Computed values

We ran DFT-PBEsol on the band of the O-H stretch of hydrogen-bonded OH bonded to Si and Zr (one mode per cell) at the reacting site after the step O-SiMe3* + ZrCl4 → O-ZrCl3* + SiMe3Cl (earlier: SiMe3(NMe2) binds at O-H and loses NMe2 as HNMe2) on hydroxylated α-cristobalite SiO₂(101) (single silanols, 4.9 OH/nm²) (in-plane cell area of 1.6 nm²) (remark: not checked against measurements; the product may have lower forms) and found that its absolute IR intensity A per cell (E-field perpendicular to the surface) is 1.0 km/mol.
When the band of the rock of PH2 bonded to Ge (one mode per cell) at the reacting site after the step PH3(g) → PH2* + H* (at the two atoms of one dimer (bare Ge and bare Ge)) on clean Ge(001)-2×1 (2.6 nm² cell) is calculated with rev-vdW-DF2 (remark: not checked against measurements; the product may have lower forms), the absolute IR intensity A per cell (E-field perpendicular to the surface) is 1.5 km/mol.
We ran DFT-PBEsol on the band of the bend of OH bonded to Hf and two Zr (the lower in wavenumber of 2 such; one mode per cell) at the reacting site after the step O-H* + O-HfCl3* → (O)2HfCl2* + HCl (earlier: HfCl4 binds at O-H and loses Cl as HCl) on hydroxylated (1̄11)-oriented monoclinic ZrO₂ surface with 4.5 × 10¹⁴ bridging OH/cm² (in-plane cell area of 1.3 nm²) (remark: not checked against measurements; the product may have lower forms; rough, from few k-points) and found that its absolute IR intensity A per cell (E ∥ surface, both directions summed) is 240 km/mol.
When the band of the Ga-O stretch of OH bonded to Ga (the higher in wavenumber of 2 such; one mode per cell) at the reacting site before the step O-H* + O-AlMe2* → (O)2AlMe* + CH4 (earlier: AlMe3 monomer binds at O-H and loses Me as CH4) on a-InGaZnO₄ surface at a coverage of 6.9 OH/nm² (in-plane cell area of 1.2 nm²) is calculated with r²SCAN+rVV10 (remark: not checked against measurements; one small patch, and a learned potential made the glass; noisy force constants), the absolute IR intensity A per cell (E-field perpendicular to the surface) is 8.6 km/mol.
We ran r²SCAN+rVV10 on the band of the up-and-down vibration of H bonded to three Ru (mixed with the in-plane vibration of H bonded to three Ru; 3 modes per cell) at the reacting site before the step SiH2* → SiH* + H* (earlier: SiH4 dissociates at its bond to H, then the fragment gives H to the face) on uncovered (0001) face of ruthenium (in-plane cell area of 1.0 nm²) (remark: not checked against measurements; one H had left the Si atom beforehand, which the equation doesn't show) and found that its absolute IR intensity A per cell (E-field perpendicular to the surface) is 0.0 km/mol.
We ran r²SCAN+rVV10 on the band of the bend of SiH bonded to two Cl and Ge (the higher in wavenumber of 2 such; one mode per cell) at the reacting site after the step SiH2Cl2(g) → SiHCl2* + H* (at neighbouring atoms of two dimers in one row (bare Ge and bare Ge)) on clean (2 × 1) Si(001) surface (in-plane cell area of 2.4 nm²) (remark: not checked against measurements; the product may have lower forms) and found that its absolute IR intensity A per cell (E-field perpendicular to the surface) is 9.9 km/mol.
When the band of the C-C stretch of CH3 bonded to C (mixed with the C-C stretch of CH2 bonded to C and Si; one mode per cell) at the reacting site after the step O-H* + Si(nPr)Cl3 → O-Si(nPr)Cl2* + HCl on hydroxylated monoclinic HfO2(-111), with 2.3 terminal OH and 2.3 bridging OH per nm² (1.3 nm² cell) is calculated with DFT-PBEsol (remark: not checked against measurements; the product may have lower forms; rough, from few k-points), the absolute IR intensity A per cell (E ∥ surface, both directions summed) is 11 km/mol.
When the band of the antisymmetric Si-C stretch of CH3 bonded to Si (mixed with the rock of CH3 bonded to Si; one mode per cell) at the reacting site after the step O-H* + SiMe2(NMe2)2 → O-SiMe2(NMe2)* + HNMe2 on α-Al₂O₃(0001) (hydroxylated, bridging OH: 15.3 nm⁻²) (in-plane cell area of 1.4 nm²) is calculated with DFT-PBEsol (remark: not checked against measurements; the product may have lower forms), the absolute IR intensity A per cell (E-field perpendicular to the surface) is 0.7 km/mol.
When the band of the bend of CH bonded to two C and Ru (the 5th highest in wavenumber of 7 such; one mode per cell) at the reacting site after the step Ru(chd)(CO)3 → Ru(chd)(CO)2* + CO (chd = 1,3-cyclohexadiene) on β-phase Si₃N₄ (0001) surface with areal densities of 6.0 NH₂/nm² and 6.0 NH/nm² (in-plane cell area of 1.5 nm²) is calculated with DFT-PBEsol (remark: not checked against measurements; the product may have lower forms), the absolute IR intensity A per cell (E-field perpendicular to the surface) is 0.3 km/mol.
When the band of the Hf-N stretch of N bonded to two C and Hf (mixed with the rock of CH3 bonded to N; one mode per cell) at the reacting site after the step Hf(NMe2)4 → Hf(NMe2)3* + NMe2* on uncovered (111) face of iridium (in-plane cell area of 1.0 nm²) is calculated with r²SCAN+rVV10 (remark: not checked against measurements; the product may have lower forms), the absolute IR intensity A per cell (E-field perpendicular to the surface) is 6.8 km/mol.
When the band of the symmetric Mo-C stretch of CH2 bonded to C and three Mo (mixed with the skeletal bend at Mo bonded to C and 10 Mo; one mode per cell) at the reacting site after the step Et* → CH2=CH2* + H* (earlier: Et is adsorbed alone) on uncovered (110) face of molybdenum (in-plane cell area of 1.1 nm²) is calculated with rev-vdW-DF2 (remark: not checked against measurements; the product may have lower forms), the absolute IR intensity A per cell (E-field perpendicular to the surface) is 0.0 km/mol.
When the band of the wag of SH2 bonded to Zn (mixed with the rock of SH2 bonded to Zn; the higher in wavenumber of 2 such; one mode per cell) at the reacting site after the step S-H* + HfCl4 → S-HfCl3* + HCl on zinc-blende ZnS(110) with 1 ML of H₂S (one per surface Zn), one-third dissociated into SH and H (in-plane cell area of 1.2 nm²) is calculated with rev-vdW-DF2 (remark: not checked against measurements; the product may have lower forms), the absolute IR intensity A per cell (E-field perpendicular to the surface) is 2.6 km/mol.
When the band of the bend of NH bonded to N and two Rh (the higher in wavenumber of 2 such; one mode per cell) at the reacting site after the step N2H4 → NHNH2* + H* (N2H4 dissociates at a bond to H) on uncovered (111) face of rhodium (in-plane cell area of 1.0 nm²) is calculated with rev-vdW-DF2 (remark: not checked against measurements; the product may have lower forms), the absolute IR intensity A per cell (E-field perpendicular to the surface) is 0.0 km/mol.